Computed values

[r2SCAN+rVV10] antipolar orthorhombic (Pbca) Hf₀.₅Zr₀.₅O₂ co-doped with 6.25 cat.% La and 6.25 cat.% P, σ = 0, single SQS configuration, Hf₁₄Zr₁₄La₂P₂O₆₄: effective coordination number of La = 6.8, mean bond length of La = 2.409 Å, effective coordination number of Hf = 6.5, mean bond length of Hf = 2.123 Å, effective coordination number of Zr = 6.5, mean bond length of Zr = 2.145 Å
[r2SCAN+rVV10] perovskite BaTiO₃ with 1 Ba replaced by La and 1 Ti by Ga in a supercell of 8 formula units, R3m, one SQS, σij = 0 (remark: not checked against measurements): effective coordination number of La = 11.1, largest displacement of La from its ideal site = 0.20 Å, mean bond length of Ti = 1.961 Å, shortest bond of Ti = 1.874 Å, effective coordination number of Ti = 5.5, largest displacement of Ti from its ideal site = 0.17 Å